DFT results

Calculations on BaSr2Ca2O5 in No. 12 with HSE (remark: doubtful: it includes the strain energy of another functional's geometry) yield a ΔH_mix relative to BaSr4O5 (C2/m) and BaCa4O5 (C2/m) of 14.20 meV atom⁻¹.